First-principles data

## CaAu2GeSe4 [I222, No. 23]
r2SCAN + SOC results
r2SCAN band gap with spin-orbit coupling: 1.11 eV